crystal, symmetry, case, theory, remark, result
a-InGaZnO₄ obtained at a quenching rate of 3 K ps⁻¹, -, "In atom (with a share of the trapped electrons; neighbours O at 2.13, 2.15, 2.18 and 2.53 Å; nearest metal In at 2.82 Å; 3.31 Å from the defect) at interstitial H (charge -1; as a hydroxyl; nearest metals In at 2.3 Å, Ga at 2.5 Å, In at 2.5 Å, Ga at 2.8 Å and Zn at 3.0 Å)", r2SCAN meta-GGA, "such values missed their lab check, which had only other elements; a learned potential made the glass; metals trap two of the electrons, and in HSE06 such forms are almost never as stable as charge +1", quadrupole coupling C_Q of ¹¹⁵In 377 MHz; field-gradient asymmetry η 0.38
magnesia, -, Co interstitial, DD-RSH-CAM, -, "distance from the Co atom to its nearest neighbour, O (charge +3) 1.74 Å; distance from the Co atom to its nearest neighbour, O (charge +2) 1.87 Å; distance from the Co atom to its nearest neighbour, O (charge +1) 1.75 Å; distance from the Co atom to its nearest neighbour, O (charge 0) 1.78 Å; distance from the Co atom to its nearest neighbour, O (charge -1) 1.86 Å"
BaCu6As2, P4/mmm, r2SCAN structure, LAK + Boltzmann transport with a constant mean free path, not checked against measurements, "transverse orbital magnetoresistance Δρ/ρ (averaged over three axes, with field times mean free path at 100 T nm) 1.2 %; transverse orbital magnetoresistance Δρ/ρ (averaged over three axes, with field times mean free path at 1000 T nm) 29 %; longitudinal orbital magnetoresistance Δρ/ρ (averaged over three axes, with field times mean free path at 100 T nm) 0.47 %; longitudinal orbital magnetoresistance Δρ/ρ (averaged over three axes, with field times mean free path at 1000 T nm) 6.2 %"
LiF(100), -, "reaction Li* + F* + SiH4(g) → Li vacancy + LiH(g) + SiH3F(g) at a top Li atom (originally bonded to 5 F), 1.18 nm² cell", rev-vdW-DF2//r²SCAN+rVV10, r2SCAN+rVV10 missed its lab check on which materials etch, overall reaction energy per atom removed 4.82 eV
NiSi, Pnma, Ni vacancy, r²SCAN + dilute-defect thermodynamics with r²SCAN vibrations, this method missed its lab check on diffusion in compounds, log10 of the equilibrium concentration per lattice site at 400 °C (stoichiometric crystal) -9.1; log10 of the equilibrium concentration per lattice site at 400 °C (0.2 at.% excess Ni) -14.5; log10 of the equilibrium concentration per lattice site at 400 °C (0.2 at.% excess Si) -2.9
one Ta atom on free-standing monolayer 1T-PtSe2 with one Pt vacancy, -, -, HSE06+rVV10 on r²SCAN+rVV10 geometries, the same calculation in r2SCAN+rVV10 missed its lab check; the atom pulls one of the sheet's from its place; a much deeper state that heals the lattice may be missing, "binding energy (at its deepest site, against the free atom, positive if bound) 12.48 eV"
bare TiN(100), -, "N atom (in C6H18HfN3; bonded to 2 C and Hf) of the adsorbed product of the step Hf(NMe2)4 → Hf(NMe2)3* + NMe2*, coverage 0.86 per nm²", r²SCAN ΔSCF on r²SCAN+rVV10 geometries, "its lab check passed, but had no case like this; the program warned about the relaxation's electronic state; the product may have lower forms", initial-state part of the N 1s shift (relative to the substrate's own line) 0.59 eV
monoclinic HfO2, P21/c, "C on O's site next to Lu on Hf's site, charge +2, at a 3-fold site of O, C1 symmetry, local vibrational mode: the 2nd highest of 2, mainly a stretch of O-C", r2SCAN meta-GGA, "its lab check passed, but had no case like this", isotope shift of the harmonic wavenumber (¹³C in place of ¹²C at the defect's C) -20.7 cm-1; isotope shift of the harmonic wavenumber (¹⁸O in place of ¹⁶O at an O 1.43 Å from the defect's C) -13.8 cm-1
amorphous In-Ga-Zn oxide (In:Ga:Zn = 1:1:2), -, "O atom (neighbours Zn at 2.03 Å (which has 4 O), Zn at 2.11 Å (4 O), In at 2.11 Å (6 O), In at 2.32 Å (6 O)), defect-free, quenched sample 4, 1 eV broadening, energy scale calibrated to ZnO's measured peak", LAK with a full core hole on r²SCAN geometries, not checked against measurements; a learned potential made the glass, peak cross-section of the O K-edge absorption (1st of 4 peaks) 1.05 Mb; peak cross-section of the O K-edge absorption (2nd of 4 peaks) 0.90 Mb; peak cross-section of the O K-edge absorption (3rd of 4 peaks) 0.58 Mb; peak cross-section of the O K-edge absorption (4th of 4 peaks) 0.34 Mb
exchange reaction IrCl(CO)₃(g) + Zn(C₂H₅)₂(g) → Ir(C₂H₅)(CO)₃(g) + Zn(C₂H₅)Cl(g), -, -, ωB97X-D3(BJ), -, Ir-C distance (new bond in the first product) 2.15 Å; Ir-C Mayer bond order (new bond in the first product) 0.77; Hirshfeld charge on the Ir in the first product -0.01 e; Zn-Cl distance (new bond in the second product) 2.11 Å; Zn-Cl Mayer bond order (new bond in the second product) 1.02; Hirshfeld charge on the Zn in the second product 0.50 e
a-In-Ga-O (cation ratio In:Ga = 3:1), -, "O atom (bonded to 2 In and 1 Ga; 2.98 Å from the defect) at an O vacancy (charge 0; the missing O was bonded to 2 In and 1 Ga; nearest metals Ga at 1.6 Å, In at 2.0 Å, In at 2.2 Å, Ga at 3.0 Å and In at 3.5 Å)", r2SCAN meta-GGA, not checked against measurements; a learned potential made the glass; with the core hole its sign may differ, initial-state O 1s binding-energy shift (relative to its element's mean in the defect-free film) 0.01 eV; initial-state O 1s binding-energy shift (relative to the same atom without the defect) 0.18 eV
wurtzite GaN with B on 8.33% of the cation sites, -, "(0001) film at -3% biaxial strain, one quasi-random Ga44B4N48 cell", r2SCAN meta-GGA, not checked against measurements, longitudinal sound speed along c at open circuit 8.48 km/s